{"compound": "a-HfO2 (F coverage: 6.7 nm⁻²)", "system": "reaction SiMe3(NMe2) → SiMe3* + NMe2* (SiMe3(NMe2) = (dimethylamino)trimethylsilane), 1.19 nm² surface unit cell, gas-phase pressure of 10 Pa", "method": "transition-state theory on r²SCAN+rVV10", "remark": "this method missed its lab check on sticking probabilities; a lower path may exist; one patch of a glass that a learned potential made; the slab has a lower form; with estimated vibrations", "activation energy for reaction out of the adsorbed state from the Arrhenius equation at 250 °C [eV]": 1.45, "log10 A (s⁻¹), reaction from the adsorbed state, 250 °C": 12.5, "common logarithm of the forward reaction rate coefficient (per second, from the adsorbed state) at 250 °C": -1.5, "log10(k_rev/s⁻¹) at 250 °C": 1.7, "log10(forward TOF / s⁻¹) at 250 °C, without the back reaction": -2.9}
{"compound": "bare amorphous InGaZnO4", "system": "Zr atom (bonded to 4 Cl, and to 2 O of the surface) of intact adsorbed ZrCl4, coverage 0.86 per nm²", "method": "HSE06 ΔSCF on r²SCAN+rVV10 geometries", "remark": "its lab check passed, but had no case like this; one small patch, and a learned potential made the glass; its calibration, in a metal, may not carry over; less sure for a transition metal in a compound", "Zr 3d5/2 binding energy (referenced to the vacuum level of the adsorbate-free surface, calibrated to one measured line) [eV]": 188.45}
{"compound": "clean Si(100)-p(2×2) surface with asymmetric dimers", "system": "Cl atom (bonded to Hf, and to Si of the surface; one of 2 alike) of intact adsorbed HfCl4, at a coverage of 0.85/nm²", "method": "HSE06 ΔSCF on r²SCAN+rVV10 geometries", "remark": "its lab check passed, but had no case like this; at best metastable, as a reacted form is lower", "Cl 2p3/2 binding energy (referenced to the vacuum level of the adsorbate-free surface, calibrated to one measured line) [eV]": 204.89}
{"compound": "amorphous In-Ga-Zn oxide (In:Ga:Zn = 2:1:2)", "system": "O atom (bonded to 3 In and 1 Zn; 2.59 Å from the defect) at an O vacancy holding two H (charge +2; as one H on metal and a hydroxyl; the missing O was bonded to 2 In and 2 Zn; nearest metals In at 2.2 Å, In at 2.6 Å, Zn at 2.7 Å, Zn at 3.0 Å and In at 3.8 Å)", "method": "LAK on r²SCAN geometries", "remark": "such values missed their lab check; a learned potential made the glass; the structure isn't a minimum in HSE06", "¹⁷O quadrupole coupling constant (C_Q) [MHz]": 1.15}
{"compound": "amorphous In-Ga-Zn-O (In:Ga:Zn = 4:1:1)", "system": "O atom (bonded to 3 In and 1 Zn; 3.21 Å from the defect) at interstitial H (charge -1; as a hydroxyl; nearest metals Ga at 2.5 Å, In at 2.6 Å, In at 2.7 Å, Ga at 2.8 Å and In at 3.1 Å)", "method": "LAK on r²SCAN geometries", "remark": "such values missed their lab check; a learned potential made the glass; metals trap two of the electrons, and in HSE06 such forms are almost never as stable as charge +1; includes a lasting rearrangement of the glass", "¹⁷O quadrupole coupling constant (C_Q) [MHz]": 1.83}
{"compound": "gas-phase dissociative electron attachment e⁻ + ZrCp(OH)2 → ZrCp(OH)⁻ + OH", "method": "PBE0-D3(BJ)//ωB97X-D3(BJ)", "remark": "not checked against measurements; a ground state's spin is unsure", "thermochemical threshold at 0 K [eV]": 4.92}
{"compound": "F on O's site in amorphous In-Ga-Zn oxide (In:Ga:Zn = 1:2:1)", "system": "at an O site originally bonded to Ga at 1.88 Å, Ga at 1.93 Å, Ga at 1.98 Å", "method": "DD-PBE0", "remark": "a learned potential made the glass; not checked against measurements; one site in one model", "incorporation energy of ½F2 into the O vacancy (initial charge 0, final charge +1, Fermi energy at the CBM, negative if exothermic) [eV]": -4.42, "incorporation energy of ½F2 into the O vacancy (initial charge +2, final charge +1, Fermi energy at the CBM, negative if exothermic) [eV]": -4.78}
{"compound": "quartz (SiO2)", "space_group": "P3221", "system": "pair made of an Al atom occupying a Si lattice site and the Cu interstitial (Al_Si–Cu_i), charge -1, spin 1/2, about C2 symmetry, nucleus: O with 1 Si at 1.60 Å, 1 Al at 1.75 Å and 1 Cu at 2.07 Å, 2.07 Å from the atom with the most spin, mean of 2 alike", "method": "r²SCAN on HSE06 geometries", "remark": "this charge is never the stable one", "oxygen-17 quadrupole coupling constant (QCC) [MHz]": -3.40, "integrated spin magnetization in the atom's Voronoi volume [electrons]": 0.018}
{"compound": "cubic C", "space_group": "Fd-3m", "system": "diffusion of interstitial Ti, path: the lowest for long-range travel, charge 0", "method": "HSE", "remark": "the same calculation in r2SCAN missed its lab check", "lowest principal value of the elastic dipole difference, saddle point minus orientation-averaged ground state (positive = expansive) [eV]": -50.7, "intermediate principal component of the activation elastic dipole, saddle point minus orientation-averaged ground state (positive if it expands the crystal) [eV]": 25.8, "largest principal value of the saddle-point elastic dipole tensor relative to the orientationally averaged ground-state dipole tensor (positive for lattice expansion) [eV]": 25.8}
{"compound": "exchange reaction WOCl4(g) + AlH3(g) → WH(O)Cl3(g) + AlH2Cl(g)", "method": "ωB97X-D3(BJ)", "internuclear separation of the reacting W–Cl bond in the first reactant [Å]": 2.28, "Mayer's bond order for the reacting tungsten-chlorine bond in the first-listed reactant": 1.10, "W partial charge in the first reactant (Hirshfeld scheme) [e]": 0.69, "Al–H interatomic distance for the bond undergoing reaction in the second reactant [Å]": 1.59, "MBO of the reacting Al–H bond in reactant 2": 0.95, "aluminum partial charge in reactant 2 (Hirshfeld scheme) [e]": 0.49}
{"compound": "interstitial N at the coincidence interface of tetragonal MoSi2(110) with two sheets of graphene", "system": "solute coverage of one atom per 0.71 nm², surface unit cells matched 4:13, relative rotation 13.9°, 2.1% and 1.8% strain on graphene", "method": "r²SCAN+rVV10", "remark": "the same calculation in r2SCAN missed its lab check; an idealized interface, with no sites tried inside the graphene", "Rice-Wang embrittlement energy per solute atom, signed negative for embrittlers and positive for cohesion enhancers, solute ending up on the MoSi2 fracture surface [eV]": -0.18, "change in work of separation per unit area, solute on the MoSi2 fracture surface [J/m2]": -0.04}
{"compound": "the gas-phase ion-pair formation e⁻ + TeCl(NEtMe) → TeCl⁻ + NEtMe⁺ (rearranged) + e⁻", "method": "r²SCAN-D4//ωB97X-D3(BJ)", "remark": "not checked against measurements", "thermochemical threshold at 0 K [eV]": 4.90}
{"compound": "amorphous Si3N4 surface with 4.3 NH2 nm⁻² and 4.3 NH nm⁻²", "system": "reaction [C7H5O2]* + MoO2Cl2 → Cl* + [C7H5O2]MoO2Cl at a full inhibitor layer of benzoic acid (bound by PhCOOH + NH2* → C7H5O2* + NH3; 4.3 per nm²), simulation cell cross-section 1.16 nm²", "method": "r²SCAN+rVV10", "remark": "one patch of a glass that a learned potential made; the slab has a lower form", "reacting Mo–O bond distance at the saddle point [Å]": 2.17, "reacting Cl–Si bond distance at the saddle point [Å]": 2.16, "reacting Mo–Cl bond distance at the saddle point [Å]": 2.66, "reacting O–Si bond distance at the saddle point [Å]": 2.10}
{"compound": "L12 ScGa3", "space_group": "Pm-3m", "system": "r2SCAN-relaxed structure", "method": "r²SCAN + Boltzmann transport with a constant mean free path", "remark": "not checked against measurements", "Δρ⊥/ρ0 (orbital, averaged over three axes, Bλ = 100 T·nm) [%]": 1.2, "Δρ⊥/ρ0 (orbital, averaged over three axes, Bλ = 1000 T·nm) [%]": 31, "orbital magnetoresistance with field parallel to current (average of three axes, B times mean free path = 100 T nm) [%]": 0.95, "orbital magnetoresistance with field parallel to current (average of three axes, B times mean free path = 1000 T nm) [%]": 19}
{"compound": "clean Mo(110) surface", "system": "C atom (in C6H5S; bonded to H and 2 C, and to Mo of the surface; C-C 1.43 to 1.44 Å, C-surface Mo 2.55 Å; one of 2 alike) of reacted PhSH (split into C6H5S (on Mo) and H (on Mo)), at a coverage of 0.89/nm²", "method": "RPBE ΔSCF on r²SCAN+rVV10 geometries", "remark": "not checked against measurements; other products may be lower", "core-level C 1s binding-energy shift (relative to C bonded to H and 2 C in gaseous PhSH, 1.39 and 1.40 Å from its heavy neighbours, after adding the adsorbate-free surface's work function) [eV]": -1.09}
{"compound": "chlorine transfer from adsorbed SiCl3N(C(CH3)(NCH3))(CH3) to the Si-terminated (111) face of NiSi2 (forming SiCl2N(C(CH3)(NCH3))(CH3)* + Cl*)", "method": "r²SCAN+rVV10//rev-vdW-DF2", "remark": "the same calculation in rev-vdW-DF2 missed its lab check; the saddle is mainly another motion than the bond's breaking", "transition-state energy relative to the gas-phase reactant [eV]": -0.39}
{"compound": "interstitial Cu in amorphous Ta2O5", "system": "+1 charge state, average over supercells", "method": "r²SCAN+rVV10 on r²SCAN geometries", "remark": "not checked against measurements; a learned potential made the glass", "migration energy barrier to a distance of 10 Å, referenced to the lowest site [eV]": 0.93}
{"compound": "amorphous In-Zn oxide (In:Zn = 1:1)", "system": "O atom (bonded to 2 In and 2 Zn; 3.08 Å from the defect) at an O vacancy (charge 0; the missing O was bonded to 2 In and 1 Zn; nearest metals In at 1.7 Å, Zn at 1.7 Å, In at 1.8 Å, Zn at 3.4 Å and Zn at 3.5 Å)", "method": "LAK on r²SCAN geometries", "remark": "such values missed their lab check; a learned potential made the glass", "¹⁷O quadrupole coupling constant (C_Q) [MHz]": -2.41}
{"compound": "additional Na atom in organosilicate glass (SiCOH) containing one CH3 group for every three Si", "system": "charge state q = 0, lowest-energy site per supercell, averaged over supercells", "method": "r²SCAN", "remark": "the glass is a bond-switching model", "Bader charge on the Na atom [e]": 0.42, "M_tot [μB]": 1}
{"compound": "amorphous In-Ga-Zn-O (In:Ga:Zn = 3:1:2)", "system": "O atom (bonded to 2 In, 1 Ga and 1 Zn at 1.81 to 2.48 Å), melt-quench model no. 2, without defects", "method": "r²SCAN with semicore states", "remark": "such values missed their lab check; a learned potential made the glass", "¹⁷O quadrupole coupling constant (C_Q) [MHz]": -2.99}
{"compound": "monoclinic As2Se3", "space_group": "C2/m", "system": "O interstitial (O_i)", "method": "r²SCAN+rVV10 with HSE06 band edges", "remark": "a lower state may be missing; this method missed its lab check on levels", "ZPL of the conduction-band-to-defect transition (initial charge state -1) [eV]": 0.66, "Franck–Condon relaxation energy on electron trapping by the -1 charge state [eV]": 0.19, "mean energy of the phonons coupled to electron capture by a center of charge -1 [meV]": 28, "classical barrier for electron capture by multiphonon emission at a center of charge -1 [eV]": 0.28, "PL FWHM (300 K, electron capture, initial charge -1) [eV]": 0.25}
{"compound": "α-AlF3(01-12) (CN = 5 site)", "system": "reaction Al* + 3 F* + 2 HI(g) → Al vacancy + AlFI2(g) + 2 HF(g) at a top Al atom (originally bonded to 5 F), 1.92 nm^2 surface supercell", "method": "r²SCAN+rVV10", "remark": "this method missed its lab check on which materials etch", "overall reaction energy, normalised to the number of atoms removed [eV]": 6.34}
{"compound": "gas-phase reaction WF6 + Si(NH2)4 → W(NHSi(NH2)3)F5 + HF", "system": "second reactant: a molecular model of an amino group; surface modeled: silicon nitride", "method": "ωB97M-V//ωB97X-D3(BJ)", "remark": "not checked against measurements; another of the model's groups binds in the highest saddle, which may lie too low", "enthalpy of the singlet transition state relative to the separated reactants at 298 K [kJ mol⁻¹]": 60.6}
{"compound": "Te⁺ + CF3 + 2e⁻ product channel in the electron ionization of gas-phase Te(CF3)", "method": "B2GP-PLYP-D3(BJ)//ωB97X-D3(BJ)", "remark": "not checked against measurements", "thermochemical threshold at 0 K [eV]": 10.96}